Mg2UMoO6 [R3, rhombohedral] was studied in r2SCAN+U, where its depth of the other spin channel's band edge below the valence band maximum equals 1.67 eV and its width of the fully spin-polarized energy window above the CBM equals 0.26 eV.
Cs2EuSnCl6 [Fm-3m, cubic] was studied in r2SCAN+rVV10, where its depth of the other spin channel's band edge below the valence band maximum equals 2.63 eV and its width of the fully spin-polarized energy window above the CBM equals 0.20 eV.
Within r2SCAN+U+rVV10, CrSn2F6 [C2/c, monoclinic] is found to have a depth of the other spin channel's band edge below the valence band maximum of 1.67 eV and a width of the fully spin-polarized energy window above the CBM of 0.39 eV.
Within r2SCAN+U, CaVMoO6 [Cc] is found to have a depth of the other spin channel's band edge below the valence band maximum of 1.93 eV and a width of the fully spin-polarized energy window above the CBM of 0.22 eV.
Na4Ce2Cl9 [P-3c1] was studied in r2SCAN+U, where its depth of the other spin channel's band edge below the valence band maximum equals 4.58 eV and its width of the fully spin-polarized energy window above the CBM equals 0.74 eV.
KCrVBr6 [P-31c, trigonal] was studied in r2SCAN+U+rVV10, where its depth of the other spin channel's band edge below the valence band maximum equals 1.54 eV and its width of the fully spin-polarized energy window above the CBM equals 1.64 eV.
EuHf(BO3)2 [R-3] was studied in r2SCAN meta-GGA, where its depth of the other spin channel's band edge below the valence band maximum equals 4.63 eV and its width of the fully spin-polarized energy window above the CBM equals 0.05 eV.
Within r2SCAN meta-GGA, In2ZrF11 [Ibam, orthorhombic] is found to have a depth of the other spin channel's band edge below the valence band maximum of 0.04 eV and a width of the fully spin-polarized energy window above the CBM of 4.39 eV.
NaV5S8 [Cm] was studied in r2SCAN meta-GGA, where its depth of the other spin channel's band edge below the valence band maximum equals 0.03 eV and its width of the fully spin-polarized energy window above the CBM equals 0.26 eV.
Within r2SCAN+rVV10, Tl2AgUS4 [P2/m, monoclinic] is found to have a depth of the other spin channel's band edge below the valence band maximum of 0.08 eV and a width of the fully spin-polarized energy window above the CBM of 0.55 eV.
LiEuPS4 [I41/acd] was studied in r2SCAN meta-GGA, where its depth of the other spin channel's band edge below the valence band maximum equals 2.67 eV and its width of the fully spin-polarized energy window above the CBM equals 0.07 eV.
Within r2SCAN+U, NaMgFeF6 [P321] is found to have a depth of the other spin channel's band edge below the valence band maximum of 0.83 eV and a width of the fully spin-polarized energy window above the CBM of 3.26 eV.
Fe6O5F7 [P1] was studied in r2SCAN+U, where its depth of the other spin channel's band edge below the valence band maximum equals 1.10 eV and its width of the fully spin-polarized energy window above the CBM equals 0.01 eV.
Within r2SCAN+U, TiVO4 [C2221] is found to have a depth of the other spin channel's band edge below the valence band maximum of 1.51 eV and a width of the fully spin-polarized energy window above the CBM of 0.83 eV.
Sr2CeTaO6 [P21/c] was studied in r2SCAN+U, where its depth of the other spin channel's band edge below the valence band maximum equals 3.07 eV and its width of the fully spin-polarized energy window above the CBM equals 0.09 eV.
Li7NpS6 [R3] was studied in r2SCAN meta-GGA, where its depth of the other spin channel's band edge below the valence band maximum equals 0.51 eV and its width of the fully spin-polarized energy window above the CBM equals 0.92 eV.
Within r2SCAN+rVV10, Na2U3Se8 [C2/m, monoclinic] is found to have a depth of the other spin channel's band edge below the valence band maximum of 0.80 eV and a width of the fully spin-polarized energy window above the CBM of 0.34 eV.
Within r2SCAN+U, double perovskite Tb2NiMnO6 is found to have a depth of the other spin channel's band edge below the valence band maximum of 0.42 eV and a width of the fully spin-polarized energy window above the CBM of 0.83 eV.
MnUO4 [Imma] was studied in r2SCAN+U, where its depth of the other spin channel's band edge below the valence band maximum equals 1.47 eV and its width of the fully spin-polarized energy window above the CBM equals 0.11 eV.
Within r2SCAN meta-GGA, GaCr5Se8 [C2/m, monoclinic] is found to have a depth of the other spin channel's band edge below the valence band maximum of 0.34 eV and a width of the fully spin-polarized energy window above the CBM of 0.52 eV.
Ag3Cr(NH3)6(CN)6·2H2O [P-1, triclinic] was studied in r2SCAN+rVV10, where its depth of the other spin channel's band edge below the valence band maximum equals 0.00 eV and its width of the fully spin-polarized energy window above the CBM equals 0.00 eV.
Within r2SCAN+U, Cs2CrCl5·4H2O [C2/c] is found to have a depth of the other spin channel's band edge below the valence band maximum of 0.30 eV and a width of the fully spin-polarized energy window above the CBM of 0.94 eV.
Tl2ScNb6Cl18 [R-3] was studied in r2SCAN meta-GGA, where its depth of the other spin channel's band edge below the valence band maximum equals 0.65 eV and its width of the fully spin-polarized energy window above the CBM equals 0.10 eV.
CuMn4O8 [C2/m, monoclinic] was studied in r2SCAN+U, where its depth of the other spin channel's band edge below the valence band maximum equals 0.98 eV and its width of the fully spin-polarized energy window above the CBM equals 0.94 eV.